First-principles data

Task: estimate the r²SCAN+rVV10//rev-vdW-DF2 result for NiCl adsorbed on Ni/Si-terminated NiSi(111) precovered with 5.2 CH3 per nm² (1.16 nm² cell) (remark: the same calculation in rev-vdW-DF2 missed its lab check on clean surfaces).
Answer: formation energy referenced to solid Ni and gas-phase HCl and H2 -1.22 eV and adsorption energy relative to that on the clean surface (positive = destabilized) 0.83 eV

Task: estimate the HSE06 result for an O vacancy near the Al2O3/In-terminated InAs(001) interface (0.2 Å into the InAs from interface 2, the lower cation-terminated (001) face of InAs against Al2O3, at a site bonded to 1 Al + 2 In, Fermi level at the VBM of InAs, against O2 molecules) (remark: one site in one model; not checked against measurements).
Answer: formation energy (q = 0) 2.89 eV

Task: estimate the HSE06 result for N_O near the SiO2/Al0.25Ga0.75N heterointerface on the polar faces (5.5 Å into the amorphous SiO2 from interface 2, the N face, (000-1), of Al0.25Ga0.75N against SiO2, at a site bonded to 2 Si, Fermi level at the VBM of Al0.25Ga0.75N, against N2 molecules and O2 molecules) (remark: one site in one model; its depth differs with its charge; not checked against measurements).
Answer: formation energy (q = -1) 8.17 eV

Task: estimate the rev-vdW-DF2 result for Sc(cyclo[C(CH2)CHCHCHCH])(MeCp)2 adsorbed on Sc/Si-terminated ScSi(010) (axes c < a < b) (remark: this method missed its lab check; an adsorbate's ring lies on the surface, and has nearly left its metal).
Answer: formation energy referenced to solid Sc and gas-phase CH4 and H2 13.54 eV

Task: estimate the RPBE//rev-vdW-DF2 result for SiF3 adsorbed on the Si-terminated TaSi2(10-12) surface pre-covered by 3.9 Cl nm⁻² (1.53 nm² of surface per periodic cell) (remark: the same calculation in rev-vdW-DF2 missed its lab check on clean surfaces).
Answer: energy of formation from HF(g), SiH4(g) and H2(g) -3.47 eV and adsorption energy relative to that on the clean surface (positive = destabilized) 0.14 eV

Task: estimate the HISS result for an O vacancy near the interface of amorphous Al2O3 on monolayer MoS2 (interface 2, 4.8 Å into a-Al2O3, site CN = 3 (Al), ε_F at VBM of ML-MoS2, μ set by the O2 molecule) (remark: one site in one model; a lower structure may be missing; not checked against measurements).
Answer: formation energy (q = +2) 0.47 eV

Q: What does RPBE//rev-vdW-DF2 give for SiN(C(CH3)(NCH3))(CH3) adsorbed on Co/Si-terminated CoSi2(110) (remark: the same calculation in rev-vdW-DF2 missed its lab check)?
A: The formation energy referenced to gas-phase CH4, NH3, SiH4 and H2 is 4.19 eV.

Task: estimate the r²SCAN+rVV10//rev-vdW-DF2 result for Al(C2H5)I on Al/Cu-terminated θ-CuAl2(101) (remark: the same calculation in rev-vdW-DF2 missed its lab check).
Answer: formation energy ΔE_f with respect to solid aluminum and gaseous CH4, HI and H2 -0.74 eV

Q: What does HISS give for the Ga_Al substitutional defect near the Al2O3/Al0.25Ga0.75N(0001) interface (2.8 Å into the amorphous Al2O3 from interface 1, the Ga face, (0001), of Al0.25Ga0.75N against Al2O3, at a site bonded to 6 O, Fermi level at the VBM of Al0.25Ga0.75N, against α-Ga and fcc Al) (remark: one site in one model; a hybrid's energy for a metal is a doubtful reference; not checked against measurements)?
A: The formation energy (q = 0) is 3.40 eV.

Task: estimate the HSE06 result for oxygen interstitial near the heterointerface of an amorphous HfO2 film on amorphous InGaZn4O7 (4.0 Å inside a-InGaZn4O7 from interface 2, coordinated by 1 O (q = +2) or 4 Zn (q = -2), E_F = E_V of a-InGaZn4O7, O2 molecule reference) (remark: one site in one model; not checked against measurements).
Answer: formation energy (q = 0) 1.08 eV, formation energy (q = -1) 3.22 eV and formation energy (q = -2) 4.68 eV

Task: estimate the rev-vdW-DF2 result for Rh(100) with adsorbed BF (remark: this method missed its lab check).
Answer: energy of formation from BH3(g), HF(g) and H2(g) -3.41 eV

Task: estimate the rev-vdW-DF2 result for adsorbed Co(CO)2 on CoAl(110) (mixed Al/Co termination, CO precoverage 6.6 nm⁻²) (0.91 nm² of surface per periodic cell) (remark: this method missed its lab check on clean surfaces; the program warned about an electronic state; the layer rearranges into a higher form than its reference, and a lower one may exist).
Answer: formation energy ΔE_f with respect to solid cobalt and gaseous CH4, H2O and H2 3.37 eV

Q: What does optB88-vdW//rev-vdW-DF2 give for NH adsorbed on Al-terminated Ni2Al3(10-11) (remark: the same calculation in rev-vdW-DF2 missed its lab check)?
A: The formation energy ΔE_f with respect to gaseous NH3 and H2 is -1.37 eV.

Q: What does r²SCAN+rVV10//rev-vdW-DF2 give for AlH(CH3) adsorbed on the Al-terminated RuAl(100) surface pre-covered by 13.0 F nm⁻² (1.07 nm² of surface per periodic cell) (remark: the same calculation in rev-vdW-DF2 missed its lab check on clean surfaces; a bond is so stretched that an adsorbate may be little more than its pieces; the layer rearranges into a higher form than its reference, and a lower one may exist)?
A: The ΔE_f vs. Al(s) and CH4(g) is -3.17 eV.

Task: estimate the RPBE//rev-vdW-DF2 result for CHOH on Al-terminated NiAl(100) (remark: the same calculation in rev-vdW-DF2 missed its lab check).
Answer: energy of formation from CH4(g), H2O(g) and H2(g) 1.50 eV

Task: estimate the HISS result for hydrogen interstitial near the heterointerface of an amorphous Al2O3 film on amorphous SiO2 (z = 0.7 Å into a-SiO2 (z = 0 at interface 1), nearest bonded atoms 1 O at q = +1 and 2 Al at q = -1, ε_F = ε_VBM of a-Al2O3, μ set by molecular H2) (remark: one site in one model; not checked against measurements).
Answer: formation energy (q = +1) -3.68 eV and formation energy (q = 0) 2.32 eV

Q: What does rev-vdW-DF2 give for atomic H coadsorbed with 4.9 preadsorbed C2H5 per nm² on Ru(0001) (1.02 nm² of surface per periodic cell) (remark: this method missed its lab check on clean surfaces; the layer has a lower arrangement that the search missed; the search may have missed a lower arrangement of the layer)?
A: The formation energy referenced to gas-phase H2 is -0.50 eV and the adsorption energy relative to that on the clean surface (positive = destabilized) is 0.12 eV.

Task: estimate the rev-vdW-DF2 result for SiOC(CF3)(CHC(CF3)(O)) on Ir(100) (remark: this method missed its lab check; some starts fell apart, so it may be short-lived).
Answer: formation energy, gas references H2O, CH4, SiH4, HF and H2 5.90 eV

Task: estimate the optB88-vdW//rev-vdW-DF2 result for SiHI2 adsorbed on Si-terminated tetragonal MoSi2(112) precovered with 2.4 (CH3)3CN per nm² (1.65 nm² cell) (remark: the same calculation in rev-vdW-DF2 missed its lab check on clean surfaces).
Answer: energy of formation from HI(g), SiH4(g) and H2(g) -2.33 eV

Q: What does optB88-vdW//rev-vdW-DF2 give for SiH2CH3 adsorbed on Si-terminated NbSi2(10-12) precovered with 5.2 I per nm² (1.53 nm² cell) (remark: the same calculation in rev-vdW-DF2 missed its lab check on clean surfaces; the layer rearranges into a higher form than its reference, and a lower one may exist)?
A: The energy of formation from CH4(g), SiH4(g) and H2(g) is -0.27 eV and the adsorption energy relative to that on the clean surface (positive = destabilized) is 0.37 eV.

Q: What does optB88-vdW//rev-vdW-DF2 give for the CH2 adsorbate on Mo(110) precovered with acetylacetonate (acac) at an areal density of 2.3 nm⁻² (1.75 nm² cell, acac: acetylacetonate) (remark: the same calculation in rev-vdW-DF2 missed its lab check on clean surfaces; the layer rearranges into a lower form than its reference)?
A: The formation energy ΔE_f with respect to gaseous CH4 and H2 is 0.55 eV.

Task: estimate the HSE06 (relaxed in HSE06) result for O_i in low-density a-InGaZnO4 (ρ = 5.24 g/cm³) (at a site where it rests at charge 0 as a peroxide ion, with O bonded to Ga at 1.93 Å, Zn at 2.25 Å, In at 2.48 Å, and O bonded to Zn at 2.11 Å, In at 2.15 Å, Zn at 2.38 Å, Fermi level at the conduction band minimum, against ½O2) (remark: a learned potential made the glass; not checked against measurements, and a related check on crystals missed; one site in one model; includes a lasting rearrangement of the glass).
Answer: defect formation energy, q = -2 -1.88 eV

Task: estimate the HSE06 result for nitrogen substituting for oxygen in amorphous gallium zinc oxide with Ga:Zn = 2:1 (average of 3 sites where the defect anion has 2 Ga and 1 Zn neighbors, Fermi level at the CBM, relative to ½N2 and ½O2) (remark: a learned potential made the glass; not checked against measurements, and a related check on crystals missed).
Answer: defect formation energy, q = -1 3.65 eV

Task: estimate the r2SCAN result for Ti on Si's site near the interface of pseudomorphic Si0.75Ge0.25 on Si(001) (2.0 Å into the Si from interface 1, at a site bonded to 4 Si, Fermi level at the VBM of Si0.75Ge0.25, against hcp Ti and Si) (remark: one site in one model; not checked against measurements).
Answer: formation energy (q = 0) 2.07 eV and formation energy (q = -1) 2.57 eV

Task: estimate the r2SCAN result for interstitial hydrogen near the interface between SiO2 and Si(110) (position 3.0 Å into a-SiO2 from interface 2, 1 O nearest neighbours at charge +1, 1 Si nearest neighbours at charge -1, E_F at the top of the Si valence band, chemical potential set by H2 molecules) (remark: one site in one model; its depth differs with its charge; not checked against measurements).
Answer: formation energy (q = -1) 2.64 eV

Q: What does HSE06 give for O-site N near the a-Al2O3/a-InGaZnO4 interface (0.6 Å into the amorphous InGaZnO4 from interface 2, at a site bonded to 1 Al + 1 Ga + 1 In, Fermi level at the VBM of amorphous InGaZnO4, against N2 molecules and O2 molecules) (remark: one site in one model; includes a wider rearrangement of the stack; not converged with the cell's size; an unsure charge correction; not checked against measurements)?
A: The formation energy (q = +3) is 0.25 eV and the formation energy (q = +2) is 1.88 eV.

Task: estimate the r2SCAN result for O_i near the SiO2/Si0.75Ge0.25(001) interface, Si0.75Ge0.25 strained to Si (8.5 Å into the Si0.75Ge0.25 from interface 1, bonded to 2 Si at charge 0, Fermi level at the VBM of Si0.75Ge0.25, against O2 molecules) (remark: one site in one model; not converged with the cell's size; not checked against measurements).
Answer: formation energy (q = 0) -2.98 eV

Q: What does r²SCAN+rVV10//rev-vdW-DF2 give for the H adatom on CO-precovered, Si-terminated Mo3Si(110) (3.0 CO per nm²) (1.35 nm² of surface per periodic cell) (remark: the same calculation in rev-vdW-DF2 missed its lab check on clean surfaces)?
A: The formation energy referenced to gas-phase H2 is -0.16 eV and the adsorption energy relative to that on the clean surface (positive = destabilized) is -0.02 eV.

Q: What does HISS give for Si in place of C close to the boundary between the SiO2 film and the 4H-SiC(1-100) substrate (5.6 Å into the 4H-SiC from interface 2, at a site bonded to 4 Si, Fermi level at the VBM of 4H-SiC, against Si and graphite) (remark: one site in one model; not checked against measurements)?
A: The formation energy (q = +2) is 4.01 eV, the formation energy (q = +1) is 3.87 eV and the formation energy (q = 0) is 4.37 eV.

Q: What does HISS give for interstitial H in the near-interface region of the HfO2/GaAs(110) system (1.9 Å into the GaAs from interface 2, the lower (110) face of GaAs against HfO2, bonded to 1 As + 1 Ga at charge +1, bonded to 1 Ga at charge -1, Fermi level at the VBM of GaAs, against H2 molecules) (remark: one site in one model; not checked against measurements)?
A: The formation energy (q = 0) is 1.88 eV.

Task: estimate the HSE06 (relaxed in HSE06) result for interstitial fluorine in amorphous indium gallium zinc oxide (In:Ga:Zn = 10:1:1) (site where it relaxes to a fluoride ion in charge state -1, F coordinated to two In atoms at 2.04 and 2.08 Å, E_F at the CBM, relative to ½F2) (remark: a learned potential made the glass; not checked against measurements; one site in one model).
Answer: defect formation energy, q = -1 -2.98 eV

Q: What does HSE06 (relaxed in HSE06) give for interstitial Cl in amorphous In-Ga-Zn oxide (In:Ga:Zn = 2:1:1) (at a site where it rests at charge -1 as a chloride ion, with Cl bonded to Zn at 2.30 Å, In at 2.74 Å, In at 2.85 Å, Fermi level at the conduction band minimum, against ½Cl2) (remark: a learned potential made the glass; not checked against measurements; one site in one model; includes a lasting rearrangement of the glass)?
A: The defect formation energy, q = -1 is -1.39 eV.